DFT results

crystal & space group & case & functional & remark & result \\
\hline
m-HfO$_2$ & - & Mn$_\text{Hf}$ center, lowest-energy structure taken separately for each charge & DFT-HSE06 & not checked against measurements & (1-/2-) double acceptor level above the valence band 2.84 eV; pressure coefficient of the (-1/-2) charge transition level with respect to the valence band edge 29 meV/GPa; pressure coefficient of E$_C$ − ε(-1/-2) -28 meV/GPa \\
an adatom of Ti on free-standing monolayer 1T-ZrSe2 & - & - & dielectric-dependent range-separated hybrid r2SCAN & such values missed their lab check & (0/1-) acceptor level above the valence band 1.44 eV; (0/1-) acceptor level below the conduction band 0.38 eV; (0/-1) charge transition level relative to the vacuum level -5.05 eV \\
wurtzite AlN(0001) film sandwiched between two Pt(111) electrodes under short-circuit boundary conditions & - & 8 cation layers thick, fcc Pt strained to match the film, abrupt interfaces, single domain, layers numbered along the polarization direction & r2SCAN+rVV10 & not checked against measurements; an electrode reconstructed & mean QTAIM charge of the cations in cation plane 1 2.40 e; mean QTAIM charge of the cations in cation plane 2 2.40 e; mean QTAIM charge of the cations in cation plane 3 2.40 e; mean QTAIM charge of the cations in cation plane 4 2.40 e; mean QTAIM charge of the cations in cation plane 5 2.40 e; mean QTAIM charge of the cations in cation plane 6 2.40 e \\
amorphous In-Zn oxide (In:Zn = 1:3) & - & O atom (bonded to 1 In and 3 Zn; 3.31 Å from the defect) at an O vacancy holding two H (charge +2; as one H on metal and a hydroxyl; the missing O was bonded to 3 In and 1 Zn; nearest metals Zn at 2.1 Å, In at 2.1 Å, In at 2.2 Å, In at 2.7 Å and Zn at 2.8 Å) & DFT-r2SCAN & such values missed their lab check; a learned potential made the glass & C_Q (e²qQ/h) of ¹⁷O 1.26 MHz; quadrupolar asymmetry 0.15 \\
short-circuited W(110)/Hf$_{0.5}$Zr$_{0.5}$O$_2$(001)/W(110) capacitor with a polar Pca2_1 film & - & 8 cation planes thick, ordered alloy, bcc W strained to fit the film, abrupt single-domain model, polarization counted from cubic fluorite, with 1/2 N added for each outermost cation at its top interface, polarized toward the top interface, planes counted from the interface that the polarization points away from & r2SCAN+rVV10 & not checked against measurements & plane-resolved DOS at E = E$_F$ in cation plane no. 1 0.10 per eV per cation; plane-resolved DOS at E = E$_F$ in cation plane no. 2 0.0057 per eV per cation; plane-resolved DOS at E = E$_F$ in cation plane no. 3 0.00029 per eV per cation; plane-resolved DOS at E = E$_F$ in cation plane no. 4 2.3e-05 per eV per cation; plane-resolved DOS at E = E$_F$ in cation plane no. 5 2.9e-05 per eV per cation; plane-resolved DOS at E = E$_F$ in cation plane no. 6 0.00038 per eV per cation \\
gaseous Sn(NEtMe) & - & name: (ethylmethylamido)tin & ωB97X-D3(BJ) & - & Sn–N distance 2.012 Å \\
diamond-cubic Ge & Fd-3m & interstitial Fe, charge +1, 3 unpaired electrons, no free-carrier scattering, 1e20 defects/cm³ & HSE06 (partly with r2SCAN force constants) + T-matrix and Boltzmann transport & the same calculation in r2SCAN missed its lab check on dopants that give free carriers; leaves out scattering by the defect's spin or reorientation; rough, as its electronic state depends on the k-points; rough, as an atom is too loosely held to be harmonic & phononic thermal conductivity k$_{ph}$ at 200 K 52.5 W/m-K; phononic thermal conductivity k$_{ph}$ at 400 K 30.2 W/m-K; phononic thermal conductivity k$_{ph}$ at 600 K 21.4 W/m-K \\
gaseous VH2⁺ & - & quintet, rearranged, cation of: vanadium dihydride & ωB97X-D3(BJ) & - & net Hirshfeld charge on the V atom 0.82 e; Hirshfeld partial charge on each hydrogen atom 0.09 e; integrated spin density on the V atom (Hirshfeld partitioning) 3.92; Hirshfeld spin on each H 0.04 \\
isolated Be⁰–Rh⁰ atom pair & - & most stable electronic state found, E = 0 for the dissociated atoms & scalar-relativistic LDA & not checked against measurements & E$_{int}$ at R = 0.9 Å 43.20 eV; E$_{int}$ at R = 1 Å 24.44 eV; E$_{int}$ at R = 1.1 Å 13.37 eV; E$_{int}$ at R = 1.2 Å 6.821 eV; E$_{int}$ at R = 1.3 Å 2.809 eV; E$_{int}$ at R = 1.4 Å -0.072 eV \\
c-BP & - & W$_\text{B}$ center & DFT-r2SCAN & - & nearest-neighbour W–P distance, charge state +1 2.23 Å; displacement of W from the lattice site in charge state +1 0.14 Å; nearest-neighbour W–P distance, charge state 0 2.20 Å; displacement of W from the lattice site in charge state 0 0.08 Å; nearest-neighbour W–P distance, charge state -1 2.19 Å; displacement of W from the lattice site in charge state -1 0.01 Å \\
gas-phase dissociative ionization e⁻ + GeMe3(acac) → GeMe3 + acac⁺ (rearranged) + 2 e⁻ & - & acac: acetylacetonato & PBE0-D3(BJ)//ωB97X-D3(BJ) & not checked against measurements & 0 K thermochemical threshold energy 11.58 eV \\
a 5-atom Cu cluster on hydroxylated α-Al2O3(0001), with 15.3 bridging OH per nm² & - & lowest form found, unreacted with the surface & DFT-PBEsol & the same calculation in r2SCAN+rVV10 missed its lab check & binding energy per atom relative to isolated adatoms (positive = bound) 1.38 eV; reaction energy for cluster(N) → cluster(N−1) + isolated adatom, all adsorbed 1.70 eV; E$_f$/atom, referenced to the bulk metal 1.75 eV; E$_{bind}$ per atom, free-atom reference (positive = stable) 2.32 eV; E$_{frag}$ (3 + 2 atoms, fragments adsorbed) 1.82 eV \\
gas-phase dissociation MoCp2⁻ → MoCp⁻ + Cp & - & - & ωB97M-V//ωB97X-D3(BJ) & not checked against measurements & ΔE of dissociation at 0 K 4.94 eV \\
beta-Si$_3$N$_4$ (0001) surface, 6.0 NH$_2$/nm² + 6.0 NH/nm² & - & reaction N-H* + Zr(NEtMe)4 → N-Zr(NEtMe)3* + HNEtMe (first ligand exchange), 1.50 nm² supercell & RPBE//r2SCAN+rVV10 & r2SCAN+rVV10 missed its lab check on barriers; includes a rearrangement after desorption & overall reaction barrier, maximum energy rise from any state to a subsequent state, including product desorption 2.34 eV \\
aqueous conversion of [TiO(C2F3O2)(OH)(H2O)3] (distorted octahedral, singlet, ligand bound by 1 carboxyl O) to [Ti(C2F3O2)(OH)3(H2O)2] (octahedral, singlet, ligand bound by 1 carboxyl O) & - & balanced by liquid water; ligand, in any protonation state: trifluoroacetate & r2SCAN-D4/SMD//B3LYP-D4 with no outer waters & not checked against measurements & standard Gibbs free energy change at 25 °C -16.9 kJ/mol \\
clean ruthenium (0001) surface & - & reaction [C4H9S]* + Hf(OiPr)4 → OiPr* + [C4H9S]Hf(OiPr)3 (Hf(OiPr)4 = tetraisopropoxohafnium) at a full inhibitor layer of butanethiol (bound by BuSH → C4H9S* + ½ H2; 5.7 per nm²), surface cell area 1.57 nm² & rev-vdW-DF2//r2SCAN+rVV10 & not checked against measurements; a structure isn't fully relaxed; a surface atom is drawn up, over an unknown barrier; an inhibitor lifts off the surface, over an unknown barrier; from a constrained structure, not a true saddle & apparent barrier (transition state vs. separated reactants) 6.54 eV; activation barrier relative to the adsorbed state 7.26 eV \\
Ga1 In1 O4 Zn1 & No. 160 & Ge$_\text{Zn}$ center, ordered approximant, net defect charge +2 e, 1×10²⁶ defects/m³, e-ph scattering omitted & PBEsol (partly with r2SCAN force constants) + T-matrix and Boltzmann transport & the same calculation in r2SCAN missed its lab check on dopants that give free carriers; the defect's scattering is probably a little low; the real, disordered material conducts heat much less well & mean phonon scattering rate at 0.5 THz due solely to defect-induced IFC changes 0.030 ns⁻¹; mean phonon scattering rate at 1 THz due solely to defect-induced IFC changes 0.52 ns⁻¹; mean phonon scattering rate at 1.5 THz due solely to defect-induced IFC changes 3.4 ns⁻¹; mean phonon scattering rate at 2 THz due solely to defect-induced IFC changes 27 ns⁻¹; mean phonon scattering rate at 3 THz due solely to defect-induced IFC changes 32 ns⁻¹; mean phonon scattering rate at 4 THz due solely to defect-induced IFC changes 59 ns⁻¹ \\
hcp Ru(0001) under a thin melt-quenched Ta layer & - & areal atomic density of layer 26 nm⁻², 2 samples averaged, 101 Å² periodic surface cell & DFT-r2SCAN & not checked against measurements; a learned potential made the layer; so thin a layer can crystallize, which makes the result depend on the cell & k∥-conserving fraction of electron reflection 0.43; fraction of electrons undergoing interband reflection 0.48 \\
BPSG dielectric containing three boron and two phosphorus atoms per 14 silicon atoms (represented by Si$_{28}$B$_6$P$_4$O$_{75}$) & - & reaction P-O + H2 → P-H + H-O of one molecule with one P-O bond, P–O scission at a site chosen as representative, 1.57 Å bond, target P bound to 4 O, leaving-group O shared by 1 P and 1 Si with a bridging angle of 128° & rev-vdW-DF2 on r2SCAN+rVV10 geometries & barely checked against measurements; the glass is a bond-switching model; probably about 0.2 eV too low, to judge by coupled cluster on molecules; the highest of 2 saddles; the H passes by way of another atom; a higher saddle may lie on the way & relative TS energy ΔE$_{TS}$ (w.r.t. the gas-phase reactant and guest-free glass) 2.11 eV; activation energy E$_a$ from the lowest-energy pre-reaction state at the bond 2.18 eV \\
gaseous CuCl(OH) & - & name: chloro(hydroxo)copper & ωB97X-D3(BJ) & - & zero-point vibrational energy (ZPVE) 0.365 eV \\
wurtzite ZnO & No. 186 & S$_\text{O}$–Sn$_\text{Zn}$, trigonal C_3v center, charge q = +2 & RPBE at r2SCAN's lattice & further local modes may be missing & average distance between the defect S atom and 3 neighboring Zn atoms 2.271 Å \\
gas-phase reaction WOCl4(NCMe) → WOCl4 + MeCN & - & NCMe: acetonitrile & PBE0-D3(BJ) & - & W-L bond length in the reactant (L = leaving ligand, bound through N) 2.398 Å; total Mayer-Wiberg bond order to the leaving ligand 0.23; relaxed force constant (1/compliance constant) of the scissile bond 60 N/m; net Bader charge on the leaving group in the reactant 0.06 e; electronic bond dissociation energy without fragment relaxation 83 kJ/mol \\
hydroxylated m-ZrO$_2$(-111) slab carrying 4.5 bridging OH per nm² & - & reaction MoCl5 → MoCl4* + Cl*, 1.33 nm² slab cell, gas phase at 10 Pa & transition-state theory on r2SCAN+rVV10 & this method missed its lab check on sticking probabilities; an unconfirmed saddle; includes a rearrangement of the surface; other bonds change too; the product can fall back, so it assumes a further step that takes 1 s; the saddle may be that of another motion; with estimated vibrations & log10(net TOF / s⁻¹) at 150 °C, without competing reactions 3.6; log10(net TOF / s⁻¹) at 250 °C, without competing reactions 3.0; log10(net TOF / s⁻¹) at 350 °C, without competing reactions 2.5; log10(net TOF / s⁻¹) at 450 °C, without competing reactions 2.1 \\
gaseous LaFCl2 & - & name: dichlorofluorolanthanum & ωB97M-V//ωB97X-D3(BJ) & - & positive-ion energy change on relaxing from the neutral's geometry -1.28 eV; ΔE for anion relaxation from the neutral equilibrium structure -0.08 eV \\